SrCa2Te2I2 [R-3m] | hybrid DFT (HSE06) | computed E$_{gap}$ 3.0 eV
TlTiSbO6 [P312] | DFT (r2SCAN) | crystal density 7.07 g/cm³ | E$_{hull}$ (compound itself excluded from the hull) 31 meV/atom | cohesive energy 4.84 eV atom⁻¹
hexagonal KLaO(CO$_3$) [P-6m2] | DFT (PBEsol) | computed E$_g$ (direct) 3.03 eV
Mo2ReIr3 [Pmma] | DFT (r2SCAN) | cell volume per atom 15 Å³/atom
Sr2ZrSnSi2O10 [P-1] | DFT (r2SCAN) | magnetization M 0.0 μB per atom
ZrAl2Sn [I4/mmm] | DFT (r2SCAN) | bulk modulus 103 GPa
hexagonal Er$_6$Ni$_5$Si$_5$I [P-6m2] | DFT (r2SCAN) | shear elastic modulus 41 GPa | Young's modulus of elasticity 107 GPa
triclinic GdSc$_{15}$O$_{24}$ [P1] | DFT (r2SCAN) | bulk modulus 165 GPa
monoclinic Zr$_3$Sn$_7$O$_{20}$ [P2/m] | hybrid DFT (HSE06) | magnetization M 0.0 μB per atom
(11-20) rhombohedral TlAgO$_2$ surface [R-3m] | DFT (r2SCAN) | workfunction 5.3 eV
Ir2ZnTe [P4/nmm] | DFT (r2SCAN) | formation energy -0.1 eV atom⁻¹
tetragonal Ca$_2$SnTe$_3$ [I4/mmm], element: Ca | r²SCAN, with a core hole | mean Ca 2p3/2 core-level binding energy from core-hole calculations 346.46 eV | maximum Ca 2p3/2 BE difference between sites 0.00 eV
triclinic K$_2$Fe$_2$SnSi$_5$O$_{16}$ [P1] | r²SCAN+U | cell volume per atom 15 Å³/atom
Ir15Cu [Im-3m], no spin | DFT (r2SCAN) | crystal density 21.72 g/cm³ | cohesive energy 6.90 eV atom⁻¹ | density of states at the Fermi level 0.766 per eV per atom
cubic TaRhGe [F-43m] | hybrid DFT (HSE06) | computed E$_g$ (direct) 2.25 eV
tetragonal GdBiZr$_6$O$_{16}$ [I-4m2] | DFT (r2SCAN) | computed E$_{gap}$ 1.9 eV
rhombohedral CsRb$_3$Lu$_4$O$_8$ [R-3m] | DFT (r2SCAN) | magnetization M 0.0 μB per atom
(001) monoclinic (H$_3$O)Cd(HCl)Cl$_2$F surface [C2/m] | HSE06, as a correction to r²SCAN+rVV10 | HSE06 depth of the valence band maximum below the vacuum level 9.15 eV | HSE06 electron affinity of the most stable surface 5.20 eV
orthorhombic RbCu$_2$TaTe$_2$Se$_2$ [Ama2] | r²SCAN+rVV10 | cell volume per atom 28 Å³/atom
tetragonal Zn$_3$Co$_4$N$_5$ [I-4m2] | DFT (r2SCAN) | crystal density 6.22 g/cm³ | E$_{hull}$ (compound itself excluded from the hull) 312 meV/atom | cohesive energy 3.67 eV atom⁻¹ | density of states at the Fermi level 0.24 per eV per atom
Nb3Te2Br4 [P-1], (001) surface | r²SCAN+D4 | surface energy 0.1 J m-2
hexagonal LuCdAsSe [P6$_3$mc] | r²SCAN+rVV10 | bulk modulus 68 GPa
monoclinic V$_{16}$Cd$_8$C$_{11}$ [P2/m] | DFT (r2SCAN) | crystal density 7.11 g/cm³ | E$_{hull}$ (compound itself excluded from the hull) 31 meV/atom | cohesive energy 5.21 eV atom⁻¹ | density of states at the Fermi level 0.50 per eV per atom
tetragonal Zr$_3$Ir [P4/mmm] | DFT (r2SCAN) | bulk modulus 126 GPa
orthorhombic Li$_7$Ti$_{16}$N$_{24}$ [Pmmm] | DFT (r2SCAN) | cell volume per atom 9 Å³/atom
orthorhombic vanadium(V) oxyfluoride (VOF$_3$) [Imm2] | r²SCAN+rVV10 | shear elastic modulus 28 GPa | Young's modulus of elasticity 64 GPa
tetragonal Zr$_5$Te$_4$ [I4/m] | DFT (r2SCAN) | equilibrium crystal shape (ECS) elongation 2.1 | flatness of the Wulff construction 1 | Wulff area fraction of the main facet family 73 % | ⟨γ⟩_Wulff 0.63 J m-2 | energy of formation of a 5 nm nanocrystal -0.814 eV atom⁻¹ | sphericity of the equilibrium crystal shape 0.82
hexagonal Mg$_2$RhSi [P6$_3$/mmc] | DFT (r2SCAN) | average formation energy E$_f$ for a vacancy set 1.61 eV
triclinic Pb$_{16}$HgZr$_{15}$O$_{48}$ [P1] | a calculation of effective masses (r²SCAN on HSE06's structure, without spin-orbit coupling) | m$_h$* along the lightest direction 0.70 m_e | effective hole mass m$_h$* along the direction of largest mass 1.56 m_e | density of states effective mass of holes m$_{dh}$ 1.21 m_e | energy separation between the highest and second-highest valence bands at the VBM k-point 0.06 eV | minimum VB1–VB2 splitting over states near the VBM 0.01 eV | splitting between the spin-up and spin-down valence band maxima 0.00 eV
trigonal V$_7$S$_{13}$ [P-3] | DFT (r2SCAN) | cell volume per atom 18 Å³/atom
orthorhombic BiCoGeO$_5$ [Pbam], neutral vacant oxygen site ($\mathrm{Va_{O}}$), O-rich | r²SCAN+U | formation energy 2.6 eV
Mg21O20 [Pmmm] | DFT (r2SCAN) | shear elastic modulus 53 GPa | Young's modulus of elasticity 127 GPa